* orthorhombic CrMn2AlB4 in #47: PBEsol+SOC density of states N(E) averaged over approximately E_F ± 0.2 eV 0.671 states/eV per atom
* orthorhombic Ti4CN3 in #65: PBEsol density of states N(E) averaged over approximately E_F ± 0.2 eV 0.360 states/eV per atom
* Ca2NiAu3Ga4 in P-4m2: r2SCAN+rVV10 density of states N(E) averaged over approximately E_F ± 0.2 eV 0.426 states/eV per atom
* tetragonal ZnMnPd6 in #123: optPBE-vdW density of states N(E) averaged over approximately E_F ± 0.2 eV 1.047 states/eV per atom, near-E_F spin polarization -6.31 %, maximum site-projected spin moment 3.835 μB
* tetragonal AuIn4 in #88: r2SCAN density of states N(E) averaged over approximately E_F ± 0.2 eV 0.398 states/eV per atom
* ZrV2S4 in Cm: LDA density of states N(E) averaged over approximately E_F ± 0.2 eV 0.580 states/eV per atom, near-E_F spin polarization 7.58 %, maximum site-projected spin moment 1.947 μB
* orthorhombic Mg2Cd3AgCu2 in #21: HSE06 density of states N(E) averaged over approximately E_F ± 0.2 eV 0.224 states/eV per atom
* tetragonal Ru4ZnGa5 in #123: LDA density of states N(E) averaged over approximately E_F ± 0.2 eV 0.575 states/eV per atom